K3Mg2F7 (I4/mmm) by HSE06 -> calculated lowest direct band-gap energy E_dir 9.210 eV, median of the energy distribution of optical transitions 20.60 eV
K₄Cd₄As₂BiSb (I4mm, tetragonal) by HSE06 -> calculated lowest direct band-gap energy E_dir 0.553 eV